Computed values

low-density non-crystalline InGaZnO$_4$ (mass density 5.24 g/cm³), O atom (bonded to 1 In, 1 Ga and 1 Zn at 1.88 to 2.05 Å), quenched structure 8, no defects by HSE06 on r2SCAN geometries (remark: such values missed their lab check; a learned potential made the glass) → quadrupole coupling C_Q of ¹⁷O 5.08 MHz